DFT results

When rhombohedral Bi2Te3 is calculated with PBEsol with spin-orbit coupling, the signed inversion gap at the PBEsol level (positive if normal, negative if inverted) is -0.70 eV.